Calculated properties

pectolite (NaCa₂Si₃O₈(OH)); r2SCAN; ΔE_f: -2.94 eV per atom
yttrium dichloride (space group No. 160); r2SCAN+D4; ΔE_f: -2.40 eV per atom
Ca3TlN (space group Pm-3m); PBEsol; ΔE_f: -0.71 eV per atom
Ta₂CSe₂ (space group No. 164); vdW-DF-cx; ΔE_f: -0.86 eV per atom